{"formula": "In₂TeS₄", "sg": "No. 87", "xc": "an estimate of the branch point (r2SCAN)", "charge neutrality level (CNL) measured from the top of the valence band [eV]": 0.68}